Calculated properties

interstitial H near the interface of nitrided SiO2 on 4H-SiC(11-20), 5.3 Å into the 4H-SiC from interface 2, bonded to 1 C + 1 Si at charge +1, bonded to 4 Si at charge -1 | TASK (remark: one site in one model; a metastable level in HSE06; the same calculation in HSE06 missed its lab check) | thermodynamic transition level ε(+1/0) relative to the 4H-SiC valence band maximum 2.24 eV